DFT results

## alpha-gallium oxide (space group R3̄c), substitutional Cl on the O site, charge +1, no free-carrier scattering, averaged over directions
HSE06 (partly with r²SCAN force constants) + T-matrix and Boltzmann transport results
remark: the same calculation in r2SCAN missed its lab check on dopants that give free carriers; the defect's scattering is probably a little low
κph (T = 300 K, n_def = 1 × 10¹⁷ cm⁻³): 14.7 W/(m K)
κph (T = 300 K, n_def = 1 × 10¹⁸ cm⁻³): 14.7 W/(m K)
phonon contribution to the thermal conductivity at 300 K with 1 × 10¹⁹ defects per cm³: 14.5 W/(m K)
lattice thermal conductivity κL (300 K, 1e20 defects/cm³): 13.3 W/(m K)
lattice thermal conductivity (LTC) with 1 × 10^21 defects/cm^3 at T = 300 K: 8.82 W/(m K)

## 4H-silicon carbide, substitutional Al on the C site, 4H polytype, hexagonal (h) C site, charge +4, 1 unpaired electron, Al relaxed off the site, like an interstitial beside a vacancy, no free-carrier scattering, 1e20 defects/cm³, averaged over directions
r²SCAN + T-matrix and Boltzmann transport results
remark: this method missed its lab check on dopants that give free carriers; leaves out scattering by the defect's spin or reorientation; rough, as its electronic state depends on the k-points
phonon thermal conductivity at 300 K with the defect's mass mismatch but unchanged force constants: 373 W/(m K)